Computed values

- Ru2NiAl3 (P-3m1), at 5 GPa: WC theoretical energy band gap 0.00 eV
- yttrium orthoscandate (R3c): CAM-B3LYP theoretical energy band gap 9.50 eV; vs expt.: YScO3 (phase not stated): band gap = 5.8 eV (film, co-sputtered on Ge)
- NbIr (P4/mmm), +1.6% biaxial strain in the (110) plane, other dimensions held: HSE theoretical energy band gap 0.00 eV; vs expt.: unstrained NbIr (phase not stated): band gap = 0 eV (a metal, no gap)
- KSr<sub>3</sub>Zn<sub>2</sub> (P4mm): HISS theoretical energy band gap 0.00 eV